Simulation summary

r2SCAN+rVV10 gives the reaction Ru(tmm)(CO)3 → Ru(tmm)(CO)2* + CO (Ru(tmm)(CO)3 = tricarbonyl(trimethylenemethane)ruthenium) at a full inhibitor layer of dichlorodimethylsilane (bound by SiMe2Cl2 + H* → SiC2H6Cl* + HCl; 2.6 per nm²), less one molecule per cell, on a-Si$_{3}$N$_{4}$ with 4.3 NH$_{2}$/nm² and 4.3 NH/nm² (supercell area of 1.16 nm²) (remark: an unconfirmed saddle; one patch of a glass that a learned potential made; the slab has a lower form) a TS bond length of the reacting Ru–N pair of 2.83 Å and a TS bond length of the reacting Ru–C pair of 2.78 Å. r2SCAN+rVV10 predicts that the reaction [C4H12NSi]* + Ru(C6H6)(chd) → [C4H12NSi]Ru(C6H6)* + chd (Ru(C6H6)(chd) = (benzene)(1,3-cyclohexadiene)ruthenium) at a full inhibitor layer of bis(dimethylamino)dimethylsilane (bound by SiMe2(NMe2)2 + H* → SiC4H12N* + C2H7N; 2.1 per nm²), less one molecule per cell, on a-SiO$_{2}$ slab with 4.1 surface OH per nm² (supercell area of 1.45 nm²) (remark: a spectator ligand has slipped on or left its metal; an unconfirmed saddle; one patch of a glass that a learned potential made; the reference layer relaxed to a lower form; the slab has a lower form) has a TS bond length of the reacting Ru–N pair of 2.22 Å, a shortest of the 4 reacting Ru–C distances at the transition state of 2.09 Å and a reacting Ru-C distance at the transition state, longest of 4 of 3.08 Å. r2SCAN+rVV10 gives the reaction [C4H12NSi]* + Ru(tmm)(CO)3 → [C4H12NSi]Ru(tmm)(CO)2* + CO (Ru(tmm)(CO)3 = tricarbonyl(trimethylenemethane)ruthenium) at a full inhibitor layer of bis(dimethylamino)dimethylsilane (bound by SiMe2(NMe2)2 + H* → SiC4H12N* + C2H7N; 2.0 per nm²) on amorphous TiO2 with 4.1 OH per nm² (1.46 nm² cell) (remark: an unconfirmed saddle; one patch of a glass that a learned potential made) a TS bond length of the reacting Ru–N pair of 2.92 Å and a TS bond length of the reacting Ru–C pair of 2.69 Å.